Computed values

At the r2SCAN meta-GGA level, the (110) surface of MnAlSi (I4mm) (ending in MnAlSi over MnAlSi) shows a WF of 4.3 eV. At the r2SCAN+rVV10 level, the (110) surface plane of NaCl-type ThAs (terminated by half a plane of ThAs, with ThAs beneath) shows a WF of 3.0 eV. At the r2SCAN meta-GGA level, the (100) surface of cubic SrRuO3 (Pm-3m) (ending in SrO over RuO2) shows a WF of 2.4 eV. In experiments on SrRuO3 (perovskite, Pnma), the work function is 5.2 eV. According to r2SCAN meta-GGA, the (101) surface plane of Sr2Rh3IrSb4 (P-4m2) (terminated by half a plane of Sr, with IrSb beneath) has a WF of 3.1 eV. According to r2SCAN meta-GGA, the (0001) surface plane of GdCuGe (P63/mmc) (Gd-terminated, with CuGe beneath) has a WF of 3.3 eV. At the r2SCAN meta-GGA level, the (112) surface of D022 HfGa3 (I4/mmm) (ending in HfGa3 over HfGa3) shows a WF of 4.0 eV. According to r2SCAN meta-GGA, the (001) surface plane of Sc4Mg3Ni (P4/mmm) (Sc-terminated, with Ni beneath) has a WF of 3.5 eV. At the r2SCAN meta-GGA level, the (0001) surface plane of LaPdCu (P-6m2) (terminated by half a plane of La, with PdCu beneath) shows a WF of 2.2 eV. According to r2SCAN meta-GGA, the (111) surface of ZrNi4Zn (F-43m) (ending in half a plane of Zn over 3 Ni) has a WF of 4.4 eV. At the r2SCAN+rVV10 level, the (001) surface of Bi4Sb3Te (Pm) (ending in Bi over SbTe) shows a WF of 4.1 eV. At the r2SCAN meta-GGA level, the (100) surface plane of ScPt2Si (Cmcm) (ScPt2Si-terminated, with ScPt2Si beneath) shows a WF of 4.3 eV. At the r2SCAN meta-GGA level, the (0001) surface plane of Ca2Pd3Ge (R-3m) (Ca-terminated, with 3 Pd beneath) shows a WF of 2.1 eV. At the r2SCAN meta-GGA level, the (10-14) surface plane of Ba6Ga5O (R-3c) (Ba-terminated, with 2 Ga beneath) shows a WF of 2.1 eV. According to r2SCAN meta-GGA, the (110) surface plane of C15 YAl2 (terminated by half a plane of Al, with YAl beneath) has a WF of 3.9 eV. At the r2SCAN meta-GGA level, the (001) surface of La2InGa (P4/mmm) (ending in La over Ga) shows a WF of 3.2 eV. At the r2SCAN meta-GGA level, the (0001) surface of Ta5Al3C (P63/mcm) (ending in half a plane of Ta2C over Ta3Al3) shows a WF of 3.7 eV. At the r2SCAN meta-GGA level, the (010) surface plane of Ho3Pt (Pnma) (Ho-terminated, with HoPt beneath) shows a WF of 2.9 eV. According to r2SCAN meta-GGA, the (001) surface plane of CaNi2As2 (I4/mmm) (terminated by half a plane of Ca, with As beneath) has a WF of 2.5 eV. At the r2SCAN meta-GGA level, the (100) surface plane of Ti3Mn2In (P4/mmm) (Mn2In-terminated, with 3 Ti beneath) shows a WF of 3.7 eV. At the r2SCAN meta-GGA level, the (10-10) surface of Er5Ge3C (P63/mcm) (ending in Er over Ge) shows a WF of 3.2 eV. At the r2SCAN meta-GGA level, the (110) surface plane of Th6Mn23-type Zr6Fe23 (Fm-3m) (Zr2Fe11-terminated, with 2 Fe beneath) shows a WF of 4.2 eV. According to r2SCAN meta-GGA, the (010) surface plane of MnAsS (Pmn21) (S-terminated, with Mn beneath) has a WF of 5.6 eV. At the r2SCAN meta-GGA level, the (10-11) surface plane of CaCu5-type LaCo5 (terminated by half a plane of Co, with Co and LaCo2 beneath) shows a WF of 3.7 eV. According to r2SCAN meta-GGA, the (110) surface of Nb5GaSb2 (I4/mcm) (ending in Nb2Sb2 over 2 Nb) has a WF of 4.1 eV. According to r2SCAN meta-GGA, the (001) surface plane of Sr2Zn4InGe3 (P-4m2) (Zn-terminated, with InGe beneath) has a WF of 3.6 eV. At the r2SCAN meta-GGA level, the (01-12) surface of Y2Rh3Pt (R-3m) (ending in half a plane of Y over 2 Rh) shows a WF of 3.5 eV. At the r2SCAN meta-GGA level, the (112) surface plane of LaAgIn5 (P4/mmm) (terminated by 2 In, with LaAgIn beneath) shows a WF of 3.9 eV. According to r2SCAN meta-GGA, the (0001) surface plane of C14 MgCo2 (Co-terminated, with Mg beneath) has a WF of 3.5 eV. At the r2SCAN meta-GGA level, the (01-11) surface plane of Bi2Mg4O9 (P-3c1) (O-terminated, with Mg and O beneath) shows a WF of 5.6 eV. At the r2SCAN meta-GGA level, the (100) surface plane of Co4Ga3Al (P4/mmm) (terminated by 4 Co, with Ga3Al beneath) shows a WF of 4.4 eV. At the r2SCAN meta-GGA level, the (111) surface plane of A15 Mo3Sn (Pm-3n) (terminated by half a plane of Sn, with 3 Mo beneath) shows a WF of 4.2 eV. According to r2SCAN meta-GGA, the (110) surface of Mg2CoRh5B2 (P4/mbm) (ending in 2 Co over MgRh2) has a WF of 4.3 eV.